orthorhombic AgH2OCl (space group Pmma), +2% biaxial strain in the (001) plane by r2SCAN → distance from Cl to its farthest first-shell neighbor 2.220 Å, lattice strain perpendicular to the (001) planes -2.767 %
triclinic C12H11Cl3CoN6 (space group P-1), at 1 GPa by r2SCAN+D3(BJ) → distance from Cl to its farthest first-shell neighbor 2.515 Å, relative volume change -6.055 %
C2Cl2FNS (space group P212121), +3.6% biaxial strain in the (001) plane by HSE06+D3 → distance from Cl to its farthest first-shell neighbor 1.750 Å, lattice strain perpendicular to the (001) planes -2.832 %
orthorhombic OsCl4 (space group Cmmm), +2% biaxial strain in the (001) plane by HSE06+D3 → distance from Cl to its farthest first-shell neighbor 2.376 Å, lattice strain perpendicular to the (001) planes -0.154 %
monoclinic C5H14ClN3 (space group P21/c), at 6 GPa by HSE06+D3 → distance from Cl to its farthest first-shell neighbor 2.219 Å, relative volume change -20.82 %
monoclinic C8H2Cl4O4 (space group C2/m), at 4.5 GPa by HSE06+D3 → distance from Cl to its farthest first-shell neighbor 1.688 Å, relative volume change -21.28 %
monoclinic C2H3AuClN (space group P21/m), at 1 GPa by r2SCAN+D3(BJ) → distance from Cl to its farthest first-shell neighbor 2.282 Å, relative volume change -6.574 %
orthorhombic GaSCl (space group Amm2), -0.75% biaxial strain in the (001) plane by HSE06+D3 → distance from Cl to its farthest first-shell neighbor 2.122 Å, lattice strain perpendicular to the (001) planes 0.041 %
monoclinic AuCl3 (space group P21/c), -0.5% uniaxial strain along [100] by HSE06+D3 → distance from Cl to its farthest first-shell neighbor 2.346 Å, mean ε_trans 0.091 %
monoclinic C6Cl2N2S4 (space group P21/c), +1.2% biaxial strain in the (001) plane by HSE06+D3 → distance from Cl to its farthest first-shell neighbor 1.702 Å
monoclinic Pb2ZnO2Cl2 (space group C2/m), +3% biaxial strain in the (001) plane by r2SCAN+rVV10 → distance from Cl to its farthest first-shell neighbor 2.681 Å, lattice strain perpendicular to the (001) planes -3.167 %
orthorhombic Cl (space group Cmce), +2.25% uniaxial strain along [100] by HSE06+D3 → distance from Cl to its farthest first-shell neighbor 1.971 Å, mean ε_trans -0.571 %
monoclinic C20H8Cl4N2 (space group P21/c), at 1 GPa by r2SCAN+D3(BJ) → distance from Cl to its farthest first-shell neighbor 1.719 Å, relative volume change -6.196 %